Simulation summary

compound, symmetry, system, theory, remark, average electron effective mass [m_0]
rhombohedral PbSi2N4, "R3m, #160", -, GFN1-xTB (tight binding), -, 0.29
Hf2SnS6, C2/m, "sheet, 2 layers", rev-vdW-DF2, -, 0.47
monoclinic NbVO5, "C2/m, #12", -, DFT (PBEsol), doubtful, 0.59
Cs3K3ZnSe4, P63mc, -, DFT (PBEsol), -, 0.26
trigonal Ga3In2YN6, "P31m, #157", -, rev-vdW-DF2, -, 0.15
monoclinic TiHf2Si3C6, "Cm, #8", -, DFT (PBE), doubtful, 0.89
monoclinic SnSi4C5, "Cm, #8", -, optB88-vdW, -, 0.29
MgZn2Si3N6, Cm, -, r2SCAN+rVV10, -, 0.27